DFT results

Q: What does HSE06 give for Mg7Zn (P-6m2) (-0.5% uniaxial strain along [1-100])?
A: The volume is 21.5 Å³ per atom.

Q: What does MACE-MPA-0 (machine-learned potential) give for orthorhombic Ga2 Ge1 Te1 (Fdd2) (I-4 order)?
A: The volume is 27.3 Å³ per atom.

Q: What does PBEsol give for orthorhombic Hf1 Mo1 Nb2 (Immm)?
A: The volume is 17.7 Å³ per atom.

Task: estimate the PBEsol result for monoclinic Mo2 O8 Ta1 (C2/m).
Answer: volume 16.2 Å³ per atom

Q: What does PBEsol give for tetragonal C3 Ta2 Zr1 (I4/mmm) (+2.4% uniaxial strain along [100])?
A: The volume is 11.6 Å³ per atom.

Q: What does r2SCAN give for cubic Co1 Ge1 Ir1 Sc1 (F4̄3m) (at 10 GPa)?
A: The volume is 13.7 Å³ per atom.

Q: What does PBEsol give for tetragonal Be2 Hg2 Mg1 Se5 (I4̄m2)?
A: The volume is 23.0 Å³ per atom.

Q: What does PET-OMat-S (machine-learned potential) give for rhombohedral As2 Ga5 N2 P1 (R3m) (-1.6% biaxial strain in the (0001) plane)?
A: The volume is 17.7 Å³ per atom.

Task: estimate the PBEsol result for tetragonal Ga4 La2 Sc1 Zr1 (P4/mmm).
Answer: volume 21.6 Å³ per atom

Task: estimate the r2SCAN+rVV10 result for monoclinic Cd1 K1 Li1 O2 (C2/m).
Answer: volume 15.1 Å³ per atom

Q: What does r2SCAN give for orthorhombic Ge3 Se2 Sn2 Te3 (Imm2)?
A: The volume is 28.3 Å³ per atom.

Task: estimate the HSE06 result for tetragonal Cd4 Mg1 O5 (I4/m).
Answer: volume 12.5 Å³ per atom